[HSE06] trigonal Ba2NiPdO6 (space group P3m1) (remark: doubtful: it includes the strain energy of another functional's geometry): energy of mixing from BaNiO3 and BaPdO3 in the P63mc structure = 8.529 meV/atom